Calculated properties

Formula	Symmetry	Case	Method	Remark	Result
wurtzite gallium mononitride	-	Sb substituting for N (SbN), charge +2, spin 1, about C1 symmetry, nucleus: Ga with 3 N at 1.91 to 1.92 Å and 1 Sb at 2.44 Å, 2.44 Å from the atom with the most spin	HSE06	the ground state is unsure	⁶⁹Ga quadrupole coupling constant 27.0 MHz; EFG asymmetry parameter η 0.29; ∫(ρ↑ − ρ↓) dV over the atom's Voronoi cell 0.019 electrons; PAW-sphere s spin population of the atom -0.004 electrons; d-orbital spin population in the atom's PAW sphere 0.008 electrons
gaseous Ru(OH)⁻	-	quintet, anion of: hydroxoruthenium	ωB97X-D3(BJ)	a ground state's spin is unsure	harmonic frequency ω_1 (of 3 modes, lowest first) 471 cm⁻¹; harmonic frequency ω_2 (of 3 modes, lowest first) 512 cm⁻¹; harmonic frequency ω_3 (of 3 modes, lowest first) 3868 cm⁻¹
the reaction HF* → F* + H* on Ni/Si-terminated NiSi(111)	-	-	rev-vdW-DF2	not checked against measurements	reaction energy with each species adsorbed separately -2.13 eV
the aqueous cleavage of the W-O bond of WO2(OH)-OWO2OH (a cluster model of WO3) by OH⁻	-	2 further explicit waters, etchant at 1 mol/L, hydrolysis	PBE0-D3(BJ)/SMD//B3LYP-D4	this method missed its lab check; the metal has fewer neighbors than in many solids, so may react far more easily than its film; the metal may hold too few waters; ωB97M-V's barriers on metals are below measured ones; forms with a further bridge, which can be much lower, were left out	overall free-energy barrier ΔG‡ (25 °C, largest climb from the reactants or any earlier minimum) 23.2 kJ/mol; log10 of the Eyring rate constant per bond (s⁻¹) at 25 °C and 1 M etchant 8.7
low-density a-InGaZnO₄ (ρ = 5.53 g/cm³)	-	In atom (bonded to 6 O; 2.64 Å from the defect) at an O vacancy holding two H (charge +2; as one H on metal and a hydroxyl; the missing O was bonded to 2 In, 1 Ga and 1 Zn; nearest metals Ga at 1.7 Å, Zn at 2.0 Å, In at 2.6 Å, In at 2.9 Å and Ga at 3.1 Å)	r²SCAN	such values missed their lab check, which had only other elements; a learned potential made the glass	¹¹⁵In C_Q -454 MHz; EFG asymmetry parameter η 0.24
amorphous SiO2 with 4.1 OH per nm²	-	band of the rock of CH3 bonded to N (the 3rd highest in wavenumber of 3 such; 4 modes per cell) at the reacting site before the step O-H* + O-Hf(C5H5)(NMe2)2* → (O)2Hf(C5H5)(NMe2)* + HNMe2 (earlier: HfCp(NMe2)3 binds at O-H and loses NMe2 as HNMe2), 1.5 nm² cell	rev-vdW-DF2	not checked against measurements; one small patch, and a learned potential made the glass	integrated IR absorption intensity per cell, polarised along the surface normal 1.7 km/mol
Si in place of one Al atom in the top plane of the Al-terminated Al3Ti(110) surface	-	-	BEEF-vdW on rescaled rev-vdW-DF2 geometries	the same calculation in rev-vdW-DF2 missed its lab check on pure metals	substitution energy E_sub (Si on the Al site, elemental solid reference states) -0.28 eV; impurity segregation energy, E(this site) − E(same site type 5.4 Å deep) -0.14 eV
surface reaction NH₂NH_ads → NH₂N_ads + H_ads on HfN(100), Hf/N termination	-	-	r2SCAN+rVV10//rev-vdW-DF2	not checked against measurements; the program warned about an electronic state	reaction energy with each species adsorbed separately 0.36 eV
glassy Ta₂O₅	-	reaction Ta-O + H2 → Ta-H + H-O of one molecule with one Ta-O bond, scission of a representative 2.02 Å bond, with 6 O around the attacked tantalum and 2 Ta subtending 167° at the leaving oxygen	PBE0-D3(BJ) on r2SCAN+rVV10 geometries	not checked against measurements; a learned potential made the glass; the search is unsure in glasses with a metal	reactant complex energy with respect to the isolated molecule and the empty glass -0.07 eV
gas-phase Ru(CO)₄⁺ production via e⁻ + Ru(CO)₅ → Ru(CO)₄⁺ + CO + 2e⁻	-	-	PBE0-D3(BJ)//ωB97X-D3(BJ)	not checked against measurements	thermodynamic threshold energy at 0 K 8.92 eV
elementary step CH₃N(CH₃)CH₂CHN(CH₃)CH₃* + * → CH₃N(CH₃)CHCHN(CH₃)CH₃* + H* on Co(0001)	-	-	r2SCAN+rVV10//rev-vdW-DF2	not checked against measurements	reaction energy with each species adsorbed separately -0.23 eV
gaseous GeF4(SMe2)⁻	-	doublet, in loosely held pieces, anion of: (dimethyl sulfide)tetrafluorogermanium	ωB97X-D3(BJ)	-	minimum internuclear distance r_min(Ge–F) 1.770 Å; internuclear separation R(Ge–S) 5.070 Å
CH₂CHCH₂(a) → CH₂CCH₂(a) + H(a) on the Al-terminated (001) face of θ-CuAl₂	-	-	rev-vdW-DF2	-	C-H bond length in the transition state (breaking bond) 1.62 Å; abs(ν_imag) at the TS, rigid slab 751 cm⁻¹; net charge on the adsorbate at the saddle point (Bader partitioning) -2.25 e; change in forward activation energy on including zero-point energy -0.16 eV
a-TiO₂ with an OH site density of 4.1 sites/nm²	-	reaction O-H* + MoCl5 → O-MoCl4* + HCl at a full inhibitor layer of ethanol (bound by EtOH + OH* → C2H5O* + H2O; 4.1 per nm²), less one molecule per cell,, lateral cell area: 1.46 nm²	r2SCAN+rVV10	not checked against measurements; one patch of a glass that a learned potential made; other bonds change too	overall energy change of reaction from isolated reactants to isolated products -0.08 eV
TiSi₂(001) (Strukturbericht C54, clean surface)	-	surface Ti atom (bonded to 8 Si, and to 5 C of the adsorbate; 0.5 Å above the adsorbate-free surface's top heavy atom) beside reacted Pt(MeCp)Me3 (split into C3H9Pt (on Si and Ti) and C6H7 (on Ti)), surface coverage 0.64 nm⁻²	PBEsol ΔSCF on r2SCAN+rVV10 geometries	its lab check passed, but had no case like this; the thin slab distorts; the surface is metastable, as it has a lower form; other products may be lower	XPS chemical shift of Ti 2p3/2 from the substrate component 0.88 eV
strontium iridium germanide SrIrGe₃	I4mm, #107	cell and coordinates from the r²SCAN meta-GGA	r²SCAN	-	Fermi velocity averaged over the Fermi surface 6.74 ×10⁵ m/s